Within DFT-HSE06, CeHf$_7$O$_{16}$ (space group P1) is found to have a calculated bandgap energy of 3.68 eV. CsKS (space group F-43m) was studied in DFT-HSE06, where its calculated bandgap energy equals 3.82 eV. RuAs4 (space group P-1) was studied in evGW0, where its calculated bandgap energy equals 0.93 eV. Lu$_3$Cu$_3$Sb$_4$ (space group I-43d) was studied in DFT-HSE06, where its calculated bandgap energy equals 0.74 eV.